formula  case  theory  remark  result
hydroxylated α-Al₂O₃(0001) surface with 15.3 bridging OH groups per nm²  band of the bend of OH bonded to two Al (mixed with the bend of CH bonded to two C and Hf; the 2nd highest in wavenumber of 4 such; 2 modes per cell) at the reacting site after the step O-H* + Hf(MeCp)2Me(OMe) → O-Hf(MeCp)2(OMe)* + CH4, A_cell = 1.4 nm²  r2SCAN+rVV10  not checked against measurements; the product may have lower forms  IR intensity per cell with the field normal to the surface 59 km/mol
hydrogenated amorphous silicon carbide (SiC:H) with 42% H (modelled as Si40C44H60)  reaction Si-CH3 + HCl → Si-Cl + CH4 of one molecule with one Si-CH3 bond, at one 1.88 Å bond picked for a low transition state and as typical, with the attacked Si bonded to 4 C, and the leaving C to 3 H and 1 Si at angles of 106°, 108° and 120° to the bond  PBE0-D3(BJ) on r2SCAN+rVV10 geometries  the glass is a bond-switching model  calculated band gap at Γ of the host cell before the molecule is added 4.47 eV; calculated Eg(Γ) of the cell in the reactant complex 4.46 eV; calculated supercell band gap at Γ in the product state 4.43 eV
the gas-phase reaction HfCpCl3 + SiH3OH → Hf(OSiH3)CpCl2 + HCl  second reactant: a molecular model of a lone silanol, in its smallest model; surface modeled: silica  ωB97M-V//ωB97X-D3(BJ)  not checked against measurements  activation enthalpy at 298 K relative to the separated reactants on the singlet surface 5.6 kJ mol⁻¹
lone Pd atom on a substrate-free pristine 1T-HfS₂ single layer  as adsorbed  r2SCAN+rVV10  this method missed its lab check  out-of-plane distance from the center plane of the sheet 2.05 Å
amorphous multicomponent oxide with In, Ga and Zn cations in a mole ratio of 2:1:1  O atom (neighbours In at 2.01 Å (which has 5 O), In at 2.12 Å (4 O), In at 2.15 Å (6 O); 3.02 Å from the defect) at an O vacancy (charge 0; the missing O was bonded to 3 In and 1 Ga; nearest metals In at 1.8 Å, Ga at 1.9 Å, In at 2.6 Å, In at 3.4 Å and In at 3.6 Å)  r2SCAN ΔSCF  not checked against measurements; a learned potential made the glass  O 1s XPS binding energy shift vs. the mean over O atoms in the defect-free film -0.60 eV
gas-phase dissociative electron attachment e⁻ + AlF3(OMe2) → AlF2(OMe2) + F⁻  -  B2GP-PLYP-D3(BJ)//ωB97X-D3(BJ)  not checked against measurements  Eth (thermochemical, 0 K) 3.75 eV
an interstitial O2 molecule in amorphous In-Ga-Zn oxide (In:Ga:Zn = 2:1:2)  at a site beside a void where it rests at charge 0 as a triplet O2 molecule, with O bonded to no metal, and O bonded to no metal, Fermi level at the conduction band minimum, against O2 gas  DD-PBE0  a learned potential made the glass; not checked against measurements, and a related check on crystals missed; without dispersion; one site in one model  defect formation energy, q = 0 0.39 eV; defect formation energy, q = -1 -0.24 eV; defect formation energy, q = -2 -0.40 eV
Mo in hcp Ru at the symmetric tilt grain boundary with boundary plane (112̄4) and rotation axis [11̄00]  Ru-site substitution at the loosest site, GB area per solute 0.65 nm²  DFT (r2SCAN)  this method missed its lab check  E_seg relative to a substitutional site in bulk Ru (negative if bound) -0.10 eV
a 5-layer stack of BN in Ab Ca Bc Ab Ba stacking  sites lettered from the bottom, anions in capitals  DFT-LDA  not checked against measurements  calculated electronic band gap 3.88 eV
La in place of Hf paired with a vacancy of O at the 180° domain wall on (100) in polar orthorhombic (Pca21) HfO2  with the tetragonal pattern kept and the polar layers in register, charge +1, defect at (0, 0, 0) and (0.25, -0.25, 0.25) of the non-polar parent's cell, 3-fold O site, one defect per 51 Å² of wall, wall moving with oxygen staying in its cation tetrahedron  r2SCAN on r2SCAN+rVV10 geometries  not checked against measurements; depends on the cell's width  domain-wall propagation barrier in the absence of the defect, at equal wall area 0.321 eV
hexagonal wurtzite ZnO containing magnesium on 50% of cation sites, arranged as whole columns along [0001]  stress: 0, cell: Zn₂₄Mg₂₄O₄₈, polarization reversal path: lowest found without constraints, formula units switched: 48  HSE06 on r2SCAN+rVV10 geometries  not checked against measurements; its saddle is one of uniform reversal  polarization switching barrier 52.0 meV per formula unit
amorphous InGaZnO4 (cooled at 3 K/ps)  O atom (bonded to 2 Ga and 2 Zn; 2.75 Å from the defect) at an O vacancy holding two H (charge 0; as two H on metals; the missing O was bonded to 2 In, 1 Ga and 1 Zn; nearest metals Ga at 1.7 Å, Zn at 2.0 Å, In at 2.2 Å, In at 2.6 Å and Zn at 3.3 Å)  DFT (r2SCAN)  such values missed their lab check; a learned potential made the glass  C_Q(¹⁷O) 2.70 MHz; ηQ 0.69
surface reaction NH₃* + F* ⟶ NH₂* + HF* on the Mo(110) slab  -  r2SCAN+rVV10//rev-vdW-DF2  not checked against measurements  energy change of the surface reaction, each species adsorbed on its own 0.97 eV
Si(001)-(2×1) surface terminated with hydrogen except at the reaction site  band of the Si-Cl stretch of Cl bonded to Si (mixed with the motion of the slab's own bonds; one mode per cell) at the reacting site before the step Cl* + H* → HCl(g) (with one atom from each of two neighbouring top atoms that aren't dimerised (SiH-Cl and GeH-H); each site atom also has an outer H), A_cell = 2.4 nm²  rev-vdW-DF2  not checked against measurements  IR intensity per cell with the field normal to the surface 22 km/mol
amorphous multicomponent oxide with In, Ga and Zn cations in a mole ratio of 1:3:2  O atom (bonded to 2 Ga and 2 Zn; 3.98 Å from the defect) at an O vacancy holding two H (charge +2; as one H on metal and a hydroxyl; the missing O was bonded to 1 In, 1 Ga and 2 Zn; nearest metals Ga at 1.7 Å, Zn at 2.1 Å, Zn at 2.3 Å, In at 2.8 Å and Ga at 3.5 Å)  LAK on r2SCAN geometries  such values missed their lab check; a learned potential made the glass  C_Q(¹⁷O) 1.29 MHz
the reaction Al(CH3CH(CH2)CH3)2Br* → Al(CH3CH(CH2)CH3)2* + Br* on Al-terminated Al3Ti(110)  -  harmonic transition-state theory on rev-vdW-DF2  this method missed its lab check on barriers  log10 k_fwd (s⁻¹) at 200 °C 11.9; log10 k_fwd (s⁻¹) at 300 °C 12.0; log10 k_fwd (s⁻¹) at 400 °C 12.1; base-10 logarithm of the per-site reverse rate constant in s⁻¹ at 300 °C and unit coverages 10.3; log₁₀ of the surface reaction probability per collision from the gas phase at 300 °C 0.0
dissociative attachment process e + SrI₂ → I + SrI⁻ in the gas phase  -  B2GP-PLYP-D3(BJ)//ωB97X-D3(BJ)  not checked against measurements  Eth (thermochemical, 0 K) 2.34 eV
hydroxylated monoclinic ZrO2(-111), with 4.5 bridging OH per nm²  surface O atom (bonded to H and Zr; accepting an H bond from O; 0.4 Å above the adsorbate-free surface's top heavy atom) beside intact adsorbed acetic acid, coverage 0.75 per nm²  HSE06 ΔSCF on r2SCAN+rVV10 geometries  its lab check passed, but had no case like this; at best metastable, as a reacted form is lower; a bond of the surface opens  BE(O 1s) relative to E_vac of the surface prior to adsorption (single-line experimental calibration) 536.37 eV; ΔBE(O 1s) vs. the substrate peak 1.74 eV
OH-terminated amorphous TiO₂ (4.1 OH nm⁻²)  HfCl4 adsorbed on a full inhibitor layer of (dimethylamino)trimethylsilane (bound by SiMe3(NMe2) + H* → SiC3H9* + C2H7N; 3.4 per nm²), slab cell with a surface area of 1.46 nm²  transition-state theory on HSE06-D3(BJ)//r2SCAN+rVV10  not checked against measurements; it binds more strongly between the inhibitors; one patch of a glass that a learned potential made; rates may be too high at low temperature; with estimated vibrations  log10(k_des/s⁻¹) for molecular desorption at 150 °C 11.0; log10(k_des/s⁻¹) for molecular desorption at 250 °C 12.1; log10(k_des/s⁻¹) for molecular desorption at 350 °C 12.8
one P atom filling a single Ir vacancy 0.6 Å beneath the Si-terminated (011) facet of IrSi  unit cell with b < a < c, P leaves the site during geometry optimization  RPBE on rescaled rev-vdW-DF2 geometries  the same calculation in rev-vdW-DF2 missed its lab check on pure metals  E_form(P_Ir) with respect to PH₃(g) − 3/2 H₂(g) and solid Ir 1.05 eV
hydroxylated monoclinic HfO₂ (1̄11) facet with 2.3 terminal OH and 2.3 μ-OH groups per nm²  surface O atom (bonded to 3 Hf, and to Hf of the adsorbate; 1.0 Å below the adsorbate-free surface's top heavy atom) beside the adsorbed product of the step (O)2Hf(NEtMe)2* + H2O → (O)2Hf(NEtMe)(OH)* + HNEtMe (earlier: Hf(NEtMe)4 binds at O-H and loses NEtMe as HNEtMe, then the grafted group loses NEtMe as HNEtMe to another O-H), surface coverage 0.76 nm⁻²  r2SCAN+rVV10  the product may have lower forms  O-Hf bond length (min) 2.09 Å; distance from O to its farthest bonded Hf neighbor 2.41 Å; distance from surface O to the bonded Hf atom of the adsorbate 2.26 Å
the third intermediate in the aqueous cleavage of the Si-O bond of Si(OH)F2-OSiH3 (a cluster model of SiO2) by acid hydrolysis with H3O⁺  3 further explicit waters, etchant at 1 mol/L, associative path; at this point: adduct  B3LYP-D4/C-PCM  -  Si–O distance to the leaving group 1.886 Å
MeOH adsorbed on diamond(100)-(2×1), with one H on each dimer atom  non-dissociative adsorption, θ = 0.99 nm⁻²  ωB97M-V//r2SCAN+rVV10  not checked against measurements  adsorbate binding energy Eb (more negative = stronger binding) -0.23 eV
Hf₀.₅Zr₀.₅O₂ in the tetragonal P42/nmc structure with Mg replacing 3.12% of the cations, charge-balanced by vacancies on 1.56% of the O sites  Zr₁₆Hf₁₅MgO₆₃ SQS supercell, one configuration, matched to the polar phase's (111) plane at -1% biaxial strain, own lowest-energy orientation  HSE06 on r2SCAN+rVV10 geometries  not checked against measurements; the tetragonal cell is distorted, and is tetragonal only on average  calculated electronic band gap (counting any defect levels) 5.67 eV